Calculated properties

r2SCAN+rVV10 run on bare (-111) surface of monoclinic HfO2, Co atom (bonded to 7 C, and to Hf of the surface) of intact adsorbed CoCp(CO)2, surface coverage 0.76 nm⁻² finished: shortest Co–C bond length = 1.65 angstrom, max. Co-C bond distance = 2.11 angstrom, length of the Co-Hf bond to the substrate = 3.35 angstrom, vertical offset Δz from the highest non-H atom of the pre-adsorption surface = 1.9 angstrom